| Crystal | Space group | Case | Method | Result | measured |
|---|---|---|---|---|---|
| SrMgOS | R3m | at 4 GPa | PBE | length of lattice vector a 3.645 Å; c lattice constant 17.85 Å; mass per unit volume 3.880 g/cm^3; ⟨d_NN⟩ 2.477 Å; shortest Sr nearest-neighbour distance 2.489 Å; first-shell Sr bond distance (max.) 2.489 Å | - |
| La2PbTiO6 | R-3 | - | PBEsol | length of lattice vector a 6.060 Å; c lattice constant 13.90 Å; mass per unit volume 7.089 g/cm^3; ⟨d_NN⟩ 2.099 Å | - |
| GeCo | Pm-3m | no spin | PBE | length of lattice vector a 2.917 Å; mass per unit volume 8.802 g/cm^3; ⟨d_NN⟩ 2.526 Å | GeCo (Ni3Sn4 type, C2/m): density = 8.24 g/cm³ (pycnometric) |
| La2Ni2Ga3Al | Amm2 | ε_biax = -3% in the (010) plane | PBEsol | length of lattice vector a 4.053 Å; b 4.310 Å; c lattice constant 17.01 Å; mass per unit volume 7.057 g/cm^3; ⟨d_NN⟩ 2.555 Å; shortest La nearest-neighbour distance 3.118 Å | - |